Computed values

crystal	space group	functional	computed band gap [eV]
Br3ClKNa2Tl	Pm, No. 6	PBEsol	3.42